{"formula": "amorphous SiO2 with 4.1 OH per 100 Å² of surface", "case": "reaction O-H* + MoF6 → O-MoF5* + HF at a full inhibitor layer of acetylacetone (enol) (bound by Hacac → C5H7O2* + H*; 0.7 per nm²), 10 Pa gas pressure, 1.45 nm² cell", "xc": "transition-state theory on r2SCAN+rVV10", "remark": "not checked against measurements; one patch of a glass that a learned potential made; the slab has a lower form; with estimated vibrations", "log10 of the net rate per site in s⁻¹, ignoring competing reactions (250 °C)": 0.7, "log10 of the net rate per site in s⁻¹, ignoring competing reactions (400 °C)": 0.7, "log10 of the net rate per site in s⁻¹, ignoring competing reactions (550 °C)": 0.8}
{"formula": "amorphous InGaZnO4", "case": "Ga atom (bonded to 4 O; 2.37 Å from the defect) at interstitial H (charge -1; as a hydroxyl; nearest metals Ga at 2.4 Å, Ga at 2.5 Å, Ga at 2.7 Å, In at 2.8 Å and Ga at 2.9 Å)", "xc": "r2SCAN", "remark": "such values missed their lab check; a learned potential made the glass; it may ionize in a larger cell; metals trap two of the electrons, and in HSE06 such forms are almost never as stable as charge +1", "quadrupole coupling C_Q of ⁷¹Ga [MHz]": 16.4, "field-gradient asymmetry η": 0.79}
{"formula": "β-Si3N4 (0001) slab with 6.0 surface NH2 and 6.0 surface NH per square nanometer", "case": "etch step (*N)2SiF2 + H2(g) → (*N)SiHF2 + *NH (H2 breaking the Si-N back bond; once the site has reacted with 1 HF; the site also has a dative bond to *NH2), 1.50 nm^2 surface supercell", "xc": "RPBE//r2SCAN+rVV10", "remark": "not checked against measurements; other bonds change too", "reaction energy (from the separated reactants to the product) [eV]": -0.06, "reaction energy (from the separated reactants to the product, at the best site found) [eV]": -0.10}
{"formula": "bare, unpassivated (110) NiAl", "case": "Si atom (bonded to H and 3 C) of intact adsorbed SiHMe3, at a coverage of 1.08/nm²", "xc": "PBEsol ΔSCF on r2SCAN+rVV10 geometries", "remark": "not checked against measurements", "core-level Si 2p3/2 binding-energy shift (relative to Si bonded to H and 3 C in gaseous SiHMe3, after adding the adsorbate-free surface's work function) [eV]": -1.01}